DFT-PBEsol gives randomly placed Nb atoms on Ni sites in NiSi (space group Pnma) (6.2 per 100 lattice sites, or 12% of the Ni sites) (remark: a cell changed shape, which a film might not allow; not fully relaxed) a typical spacing from one niobium atom to the closest other niobium atom of 3.32 Å, a typical interatomic distance from niobium to the closest nickel atom of 2.67 Å, a typical interatomic distance from niobium to the closest silicon atom of 2.48 Å, a typical spacing from one nickel atom to the closest other nickel atom of 2.64 Å, a typical interatomic distance from nickel to the closest silicon atom of 2.28 Å and a typical spacing from one silicon atom to the closest other silicon atom of 2.58 Å.